| crystal | system | method | remark | result |
|---|---|---|---|---|
| Si0.5Ge0.5(100)-(2×1), with one H on each dimer atom | etch step (*Ge)2Ge(OH)2 + H2O(g) → (*Ge)Ge(OH)3 + *GeH (H2O breaking the Ge-Ge back bond; once the site has reacted with 1 H2O), 1.22 nm² cell | ωB97M-V//r2SCAN+rVV10 with a CCSD(T) cluster correction | not checked against measurements; one random arrangement of the alloy | adsorption energy E_ads prior to reaction, with negative values for exothermic adsorption -0.47 eV; reaction energy relative to the separated reactants 0.18 eV |
| otherwise hydrogen-covered Si0.75Ge0.25(001)-(2×1) surface, epitaxially strained to the Si lattice parameter (−1.0%) | reaction Cl* + H* → HCl(g) (recombinative desorption) at the two atoms of one dimer (Ge-Cl and Ge-H), 2.36 nm² supercell | ωB97M-V//r2SCAN+rVV10 with a CCSD(T) cluster correction | r2SCAN+rVV10 missed its lab check on barriers; one random arrangement of the alloy | activation energy 2.01 eV; E_a,rev (from adsorbed products) 0.10 eV; effective energy barrier including the desorption step (largest climb from any state to any later state) 2.15 eV |
| bare W(110) surface | inhibitor layer of 1-octanethiol (bound by OctSH → C8H17S* + ½ H2), surface cell area 1.48 nm² | optB88-vdW//r2SCAN+rVV10 | r2SCAN+rVV10 missed its lab check on layers' densities and losses | reaction energy per added molecule from 4 to 4.7 per nm² -2.17 eV; reaction energy per added molecule from 4.7 to 5.4 per nm² -2.60 eV; reaction energy per added molecule from 5.4 to 6.1 per nm² -3.57 eV; reaction energy per added molecule from 6.1 to 6.7 per nm² 1.75 eV |
| gas-phase reaction MgCpI → MgCp + I | - | CCSD(T)//PBE0-D3(BJ) | not checked against measurements | bond strength as the dissociation enthalpy at T = 298 K 341.6 kJ/mol |
| α-cristobalite SiO2(101) with 4.9 Q³ silanols/nm² | C atom (in C7H12HfN; bonded to H, 2 C and Hf; one of 5 alike) of the adsorbed product of the step O-Hf(C5H5)(NMe2)2* + H2 → O-HfH(C5H5)(NMe2)* + HNMe2 (earlier: HfCp(NMe2)3 binds at O-H and loses NMe2 as HNMe2), 0.61 nm⁻² coverage | r2SCAN+rVV10 | the product may have lower forms | C–H bond length 1.08 Å; minimum C–C bond length 1.41 Å; largest bonded C–C distance 1.42 Å; C–Hf bond length 2.50 Å; Δz above the uppermost heavy atom of the adsorbate-free surface 3.7 Å |
| gaseous Pt(CO)2(OH2) | name: aquadicarbonylplatinum | ωB97M-V without VV10//ωB97X-D3(BJ) | - | dipole moment 3.97 D |
| a-WO3 surface (4.1 OH nm⁻²) representing the native oxide of tungsten | reaction O-H* + Ru(tmm)(CO)3 → O-Ru(CO)3(tmm·H)* (Ru(tmm)(CO)3 = tricarbonyl(trimethylenemethane)ruthenium) at a full inhibitor layer of (dimethylamino)trimethylsilane (bound by SiMe3(NMe2) + H* → SiC3H9* + C2H7N; 2.7 per nm²), less one molecule per cell,, in-plane cell area 1.46 nm², pressure of the gas 10 Pa | transition-state theory on r2SCAN+rVV10 | not checked against measurements; a higher saddle may lie on the way; no saddle was found; one patch of a glass that a learned potential made; the product can fall back, so it assumes a further step that takes 1 s; the products lie above the transition state; with estimated vibrations | log10 of the net turnover frequency in s⁻¹ at 150 °C, neglecting competing reactions -26.8; log10 of the net turnover frequency in s⁻¹ at 250 °C, neglecting competing reactions -24.4; log10 of the net turnover frequency in s⁻¹ at 350 °C, neglecting competing reactions -22.7 |
| OSG (SiCOH) with one methyl group per Si atom (modeled as Si22C22O33H66) | reaction Si-O + H2 → Si-H + H-O of one molecule with one Si-O bond, at one Si–O–Si linkage of 137°, 1.64 Å breaking bond selected for a low-energy saddle point, target Si bonded to 2 O and 2 C, leaving O to 2 Si | r2SCAN+rVV10 | barely checked against measurements; the glass is a bond-switching model; probably about 0.2 eV too low, to judge by coupled cluster on molecules | TS energy (relative to the isolated molecule and bare glass) 2.47 eV; reaction barrier measured from the molecule's most stable state beside the bond 2.47 eV |